Simulation summary

Calculations on the Mn-Pd-Cu compound MnPd$_4$Cu$_3$ (No. 229) with DFT (r2SCAN) yield a magnetization M of 0.0 μ_B/atom.

Calculations on ClCr$_2$CuSe$_3$ (No. 76) with r2SCANh yield a magnetization M of 0.9 μ_B/atom. In experiments on ClCr2CuSe3 (spinel, Fd-3m), the saturation moment per atom is 0.629 μB.

Calculations on AsGeLi$_3$Mn$_2$ (No. 99) with DFT (r2SCAN) yield a magnetization M of 0.0 μ_B/atom.

Calculations on Lu2Mn3Fe (C2/m) with DFT-PBE yield a magnetization M of 0.5 μ_B/atom.

Calculations on Rb2LiWCl6 (P4/mmm) with r2SCAN+U+rVV10 yield a magnetization M of 0.0 μ_B/atom.

With DFT (r2SCAN), we obtain for Li$_6$Ni$_2$N$_3$ (lithium nickel nitride) (No. 38) (remark: the magnetic order is undecided) a magnetization M of 0.0 μ_B/atom.

With DFT (r2SCAN), we obtain for BaCoN (Cmcm) a magnetization M of 0.0 μ_B/atom.

With r2SCAN+D4, we obtain for C$_3$H$_4$O$_2$Se (No. 1) a magnetization M of 0.0 μ_B/atom.